Calculated properties

When bismuth selenide chloride [P6_3mc] is calculated with r2SCAN+D4, the formation energy per atom is -0.79 eV/atom.
We ran HSE06 on HgCuNaGeSSe3 [P1] and found that its formation energy per atom is -0.51 eV/atom.
When GaRu3Sc2 [Cmmm] (fixed Sc2Ru3Sn cell) is calculated with HSE06, the computed bandgap energy is 0.00 eV.
We ran HSE06 on HgPb2Mg3S6 [P3m1] (fixed Mg3Cd2HgS6 cell) (remark: without LO-TO splitting) and found that its highest phonon wavenumber at q = 0 (without LO–TO splitting) is 413 1/cm.
We ran mBEEF on Hf2TeSe4S2 [C2] and found that its me* is 1.20 mₑ.
When ZnCdMg2O4 [R-3m] (uniaxial strain ∥ [0001]: +2%) is calculated with r2SCAN, the strain energy is 3.442 meV atom⁻¹ and the σ (uniaxial, tension positive) is 5.479 GPa.
When Mg2HgSeTe2 [P1] is calculated with r2SCAN, the maximum phonon frequency at Γ (simulation cell) is 279.2 1/cm.
When AlGa3As4 [R3m] (fixed Ga3AlP4 cell) is calculated with PBE0, the computed minimum direct band gap is 2.926 eV. In experiments on Ga0.75Al0.25As (alloy, F-43m), the band gap is 1.81 eV (film, 300 K, direct, reflectivity).
We ran r2SCAN on LaIn2HgSi [I4mm] and found that its mean atomic volume is 24.8 Å³ per atom.
We ran HSE06 on Mg2STe [I-42d] (P = 2 GPa) and found that its computed bandgap energy is 3.54 eV.
We ran PET-OMAD-S (machine-learned potential) on Sn3Ge3Se4Te2 [Cm] and found that its formation energy per atom is -0.28 eV/atom.
We ran SCAN0 on CdBiSbTe [R3m] and found that its mean atomic volume is 38.4 Å³ per atom.